Formula	Space group	System	Functional	Remark	Result
LiInSe₂	P3m1	-	DFT (PBEsol)	-	lowest optical-branch frequency at the BZ center (negative for an imaginary mode) 38.42 cm^-1
K₆BiAs	P4/mmm	-	DFT (PBEsol)	-	calculated band gap 0.44 eV
IrPtSi2	P21/m	-0.75% biaxial strain in the (100) plane	PET-MAD-S 1.6 (machine-learned potential)	-	atomic volume 14.6 Å^3/atom
ScFeCl₆	-	two-dimensional crystal	DFT (PBEsol)	doubtful	directional harmonic mean hole mass ⟨1/mh*⟩⁻¹ 4.015 m0
Li7Pb2	Cmmm	+0.75% uniaxial strain along [100]	DFT (PBE)	-	density of states N(E) averaged over approximately EF ± 0.4 eV 0.209 states/eV per atom
HfNbO₄	Cmmm	-	DFT (PBEsol)	-	formation energy -2.99 eV atom⁻¹
HfNb2TiO8	Pm	at 4 GPa	r2SCAN meta-GGA	-	atomic volume 11.5 Å^3/atom
MnFeNi4Pd2	P-4m2	-	PET-OMat-S (machine-learned potential)	-	formation energy -0.10 eV atom⁻¹